Relaxed structures from a DFT study of the reaction Ni(CH2CHCH2)(Cp)* → Ni(CH2CHCH)(Cp)* + H* on Ni/Si-terminated NiSi(111) precovered with 5.2 Cl per nm²

They can include metastable forms and reference structures, such as a clean host or a free molecule. Learned potentials proposed many of the starting structures, and made any amorphous part.

A slab (Cl6Ni42Si48), relaxed in rev-vdW-DF2 with the first 51 atoms held:
96
Lattice="12.2077 0 0 -3.6401 9.4845 0 0 0 27.5" pbc="T T F"
Si 10.925 0.632 6
Si 5.643 3.794 6
Si 0.36 6.955 6
Ni 10.224 2.833 6.214
Ni 4.942 5.995 6.214
Ni -0.341 9.156 6.214
Si 5.426 0.475 6.349
Si 0.144 3.637 6.349
Si 7.069 6.798 6.349
Si 1.746 1.488 6.425
Si 8.671 4.65 6.425
Si 3.389 7.811 6.425
Ni 3.874 2.291 6.56
Ni -1.409 5.453 6.56
Ni 5.516 8.614 6.56
Si 8.455 1.331 6.774
Si 3.172 4.492 6.774
Si -2.11 7.654 6.774
Ni 6.365 2.25 7.511
Ni 1.083 5.412 7.511
Ni 8.008 8.573 7.511
Ni -0.119 1.743 7.78
Ni 6.806 4.905 7.78
Ni 1.523 8.066 7.78
Si 9.998 2.662 8.517
Si 4.716 5.824 8.517
Si -0.567 8.985 8.517
Ni 2.372 1.702 8.731
Ni 9.297 4.863 8.731
Ni 4.015 8.025 8.731
Si 6.102 0.357 8.942
Si 4.499 2.505 8.866
Si 0.82 3.518 8.942
Si -0.783 5.667 8.866
Si 7.745 6.68 8.942
Si 6.142 8.828 8.866
Ni 8.229 1.16 9.077
Ni 2.947 4.321 9.077
Ni -2.336 7.483 9.077
Si 0.603 0.2 9.291
Si 7.528 3.361 9.291
Si 2.246 6.522 9.291
Ni 10.721 1.119 10.028
Ni 5.438 4.28 10.028
Ni 0.156 7.441 10.028
Ni 4.236 0.612 10.296
Ni -1.046 3.773 10.296
Ni 5.879 6.934 10.296
Si 2.147 1.531 11.033
Si 9.072 4.692 11.033
Si 3.789 7.854 11.033
Ni 6.707 0.575 11.232
Ni 1.44 3.745 11.194
Ni 8.366 6.907 11.242
Si 8.854 1.373 11.415
Si 3.577 4.516 11.411
Si -0.124 5.556 11.448
Si -1.701 7.711 11.422
Si 6.806 8.712 11.419
Si 5.164 2.39 11.458
Ni 7.324 3.171 11.545
Ni 2.029 6.315 11.528
Ni 0.398 0.035 11.561
Si -0.3 2.242 11.768
Si 6.611 5.39 11.788
Si 1.323 8.538 11.771
Ni 9.71 3.109 12.741
Ni 4.436 6.27 12.664
Ni -1.982 5.809 12.848
Ni 4.936 8.955 12.832
Ni -0.879 9.452 12.778
Ni 3.278 2.653 12.86
Si 1.267 3.536 13.547
Si 6.541 0.298 13.61
Ni 5.787 2.561 13.64
Ni 0.494 5.728 13.642
Si 8.214 6.601 13.627
Ni 7.408 8.819 13.601
Si 2.543 6.646 13.833
Ni -0.521 1.94 13.926
Si 7.822 3.479 13.883
Ni 1.085 8.294 13.944
Si 0.881 0.12 14
Ni 6.369 5.134 13.984
Si 9.55 1.101 14.116
Si 4.254 4.295 14.136
Si 5.851 7.318 14.232
Si -1.035 7.44 14.173
Si 4.198 1.058 14.282
Si -1.107 4.196 14.285
Cl 0.623 1.207 15.909
Cl 8.962 1.109 16.143
Cl 3.631 4.567 16.14
Cl -1.569 7.56 16.212
Cl -1.494 4.202 16.323
Cl 4.047 1.039 16.353
